Simulation summary

compound & case & functional & interatomic distance between bonded Cu and N atoms [Å] \\
\hline
gaseous (N,N'-diisopropylacetamidinato)copper dimer ([Cu(iPr-amd)]2) & Cu atom (bonded to 2 N; one of 2 alike), one molecule in free space & r2SCAN+rVV10 & 1.86 \\